bare W(110) surface, C atom (bonded to H, 2 C and Co; one of 5 alike) of intact adsorbed CoCp(CO)2, surface concentration Γ = 0.88 nm⁻² by PBEsol ΔSCF on r2SCAN+rVV10 geometries (remark: its lab check passed, but had no case like this; at best metastable, as a reacted form is lower) -> EB(C 1s) (EF = 0, calibrated to one experimental line) 284.60 eV
silylated SiO2 (α-cristobalite, (101) face) with 2.4 –OSi(CH₃)₃ and 2.4 residual OH per nm², C atom (in a molecule with no bond to the surface; bonded to 2 H, O and C) of intact adsorbed BuOH, surface concentration Γ = 0.61 nm⁻² by r2SCAN ΔSCF on r2SCAN+rVV10 geometries (remark: its lab check passed, but had no case like this; one of several forms of this termination) -> BE(C 1s) relative to E_vac of the surface prior to adsorption (single-line experimental calibration) 291.01 eV